## gaseous GaMe2(acac), name: (acetylacetonato)dimethylgallium
binary-encounter-Bethe (BEB) theory on G0W0 levels//ωB97X-D3(BJ) results
remark: not checked against measurements
total electron impact ionisation cross-section at 10 eV: 0.205 Å²
total electron impact ionisation cross-section at 12 eV: 1.00 Å²
total electron impact ionisation cross-section at 15 eV: 3.18 Å²
total electron impact ionisation cross-section at 20 eV: 8.56 Å²
total electron impact ionisation cross-section at 30 eV: 16.5 Å²
total electron impact ionisation cross-section at 50 eV: 23.3 Å²

## gaseous SbMe2(tBu), name: (tert-butyl)dimethylantimony
binary-encounter-Bethe (BEB) theory on Hartree-Fock orbitals with an ωB97M-V threshold results
remark: not checked against measurements
total electron impact ionisation cross-section at 10 eV: 0.641 Å²
total electron impact ionisation cross-section at 12 eV: 1.61 Å²
total electron impact ionisation cross-section at 15 eV: 3.50 Å²
total electron impact ionisation cross-section at 20 eV: 8.33 Å²
total electron impact ionisation cross-section at 30 eV: 15.2 Å²
total electron impact ionisation cross-section at 50 eV: 20.5 Å²

## gaseous AsMe2(OtBu), name: (tert-butoxy)dimethylarsine
binary-encounter-Bethe (BEB) theory on Hartree-Fock orbitals with an ωB97M-V threshold results
remark: not checked against measurements
total electron impact ionisation cross-section at 10 eV: 0.340 Å²
total electron impact ionisation cross-section at 12 eV: 0.868 Å²
total electron impact ionisation cross-section at 15 eV: 2.43 Å²
total electron impact ionisation cross-section at 20 eV: 7.07 Å²
total electron impact ionisation cross-section at 30 eV: 14.1 Å²
total electron impact ionisation cross-section at 50 eV: 20.0 Å²

## gaseous Ir(allyl)(CO)3, name: (allyl)tricarbonyliridium
binary-encounter-Bethe (BEB) theory on G0W0 levels//ωB97X-D3(BJ) results
remark: not checked against measurements
total electron impact ionisation cross-section at 10 eV: 0.527 Å²
total electron impact ionisation cross-section at 12 eV: 1.70 Å²
total electron impact ionisation cross-section at 15 eV: 3.73 Å²
total electron impact ionisation cross-section at 20 eV: 8.30 Å²
total electron impact ionisation cross-section at 30 eV: 15.6 Å²
total electron impact ionisation cross-section at 50 eV: 21.8 Å²

## gaseous SnMe3(tBu), name: (tert-butyl)trimethyltin
binary-encounter-Bethe (BEB) theory on G0W0 levels//ωB97X-D3(BJ) results
remark: not checked against measurements
total electron impact ionisation cross-section at 10 eV: 0.210 Å²
total electron impact ionisation cross-section at 12 eV: 1.22 Å²
total electron impact ionisation cross-section at 15 eV: 3.91 Å²
total electron impact ionisation cross-section at 20 eV: 10.3 Å²
total electron impact ionisation cross-section at 30 eV: 18.9 Å²
total electron impact ionisation cross-section at 50 eV: 25.3 Å²

## gaseous AlH3(PMe3), name: trihydrido(trimethylphosphine)aluminium
binary-encounter-Bethe (BEB) theory on Hartree-Fock orbitals with an ωB97M-V threshold results
remark: not checked against measurements
total electron impact ionisation cross-section at 10 eV: 0.0642 Å²
total electron impact ionisation cross-section at 12 eV: 1.05 Å²
total electron impact ionisation cross-section at 15 eV: 2.82 Å²
total electron impact ionisation cross-section at 20 eV: 6.62 Å²

## gaseous FeBr2(CO)2, name: dibromodicarbonyliron
binary-encounter-Bethe (BEB) theory on Hartree-Fock orbitals with an ωB97M-V threshold results
remark: not checked against measurements; its ionization threshold is unsure
total electron impact ionisation cross-section at 10 eV: 0.0188 Å²
total electron impact ionisation cross-section at 12 eV: 0.749 Å²

## gaseous InMe2Br, name: bromodimethylindium
binary-encounter-Bethe (BEB) theory on G0W0 levels//ωB97X-D3(BJ) results
remark: not checked against measurements
total electron impact ionisation cross-section at 10 eV: 0.0671 Å²
total electron impact ionisation cross-section at 12 eV: 1.16 Å²
total electron impact ionisation cross-section at 15 eV: 3.15 Å²
total electron impact ionisation cross-section at 20 eV: 6.77 Å²
total electron impact ionisation cross-section at 30 eV: 11.4 Å²
total electron impact ionisation cross-section at 50 eV: 14.9 Å²